Crystal & Case & Functional & Remark & Result \\
\hline
initially bare InP(110), after adsorbing 12.2 H per nm² & removal of one surface atom as InH2(g), 1.47 nm² cell & HSE06//r2SCAN+rVV10 & not checked against measurements; a rebuilt layer, which a real surface needn't reach; an upper bound & minimum removal energy over the sites sampled, any ligands coming from the surface 3.60 eV \\
the reaction NH* + O* → OH* + N* on Si-terminated CoSi2(111) precovered with 5.4 SiCl per nm² & 1.12 nm² cell & harmonic transition-state theory on RPBE//rev-vdW-DF2 & a lower minimum lies just before the saddle; only an estimate, as no saddle converged & log10 of the forward rate coefficient in s⁻¹ per surface site at 200 °C, for unit coverages of the reactants 8.5; log10 of the forward rate coefficient in s⁻¹ per surface site at 300 °C, for unit coverages of the reactants 9.6; log10 of the forward rate coefficient in s⁻¹ per surface site at 400 °C, for unit coverages of the reactants 10.4 \\